With PBE, we obtain for monoclinic GaTl2InSe4 (P2/m, monoclinic) (remark: doubtful: it includes the strain energy of another functional's geometry) an energy of formation of -0.43 eV per atom.